Q: What does r2SCAN give for Ca2Ni4Ga3Si [P-4m2, No. 115]?
A: The universal elastic anisotropy index is 1.1.